Simulation summary

Crystal	Space group	Case	Theory	Remark	Result
(107) Ba3 O7 Sr4 surface	Immm	outermost layer O, subsurface Ba$_{3}$Sr$_{4}$O$_{5}$, from the bulk band edges	r2SCAN	-	ionization potential 3.37 eV
Bi2 Ca1 Te4	R-3m	-	r2SCAN+rVV10	-	layer exfoliation energy 18.1 meV/Å²; E$_{exf}$ 44 meV atom⁻¹; monolayer ionization potential 5.73 eV
indium bismuthide (InBi)	P6$_{3}$mc	(10-11) surface, outermost layer a half-occupied layer of In, subsurface In and Bi and, on the other side, outermost layer a half-occupied layer of In, subsurface Bi	r2SCAN+rVV10	-	avg. surface energy γ$_{s}$ 0.50 J m⁻²; mean direction-averaged surface stress (tensile positive) 0.7 N/m
Sr$_{2.667}$Ca$_{0.333}$SiO	Pnma	random mixed crystal	HSE06	-	calculated VBM–CBM gap 0.67 eV
F10 Sr1 Te2	C2/c	lanthanum incorporated on the strontium sublattice	r2SCAN+rVV10 with HSE06 band edges	-	zero-phonon line for hole capture in charge state -1 4.35 eV; relaxation energy E$_{rel}$ (hole capture, initial charge -1) 1.33 eV; avg. phonon energy (h⁺ capture at q = -1) 42 meV; HR factor S, lower limit (h⁺ capture, charge state -1) 31.6; classical nonradiative hole-trapping barrier (defect charge -1 before capture) 1.71 eV; peak emission energy E$_{em}$ for hole capture at charge -1 (if radiative) 3.02 eV
(100) monoclinic dysprosia surface	C2/m	outermost layer DyO, subsurface O, from the bulk band edges	r2SCAN	4f levels left out	ionization potential 4.71 eV
(110) Bi1 In2 S4 surface	Imma	outermost layer S, subsurface BiInS$_{2}$ and, on the other side, outermost layer In, subsurface S	r2SCAN+rVV10	-	avg. surface energy γ$_{s}$ 0.40 J m⁻²; mean direction-averaged surface stress (tensile positive) 0.8 N/m
zinc-blende ZnSe	-	hafnium incorporated on the zinc sublattice	r2SCAN with HSE06 band edges	further charges may be stable	number of unpaired electrons per defect of charge +2 0.00; number of unpaired electrons per defect of charge +1 1